First-principles data

When the tetragonal Cs3Au2Br(1 1 0) surface (P4/mmm, tetragonal) (thickness t = 8.9 Å) is calculated with GGA-PBEsol, the calculated minimum direct energy gap is 2.105 eV.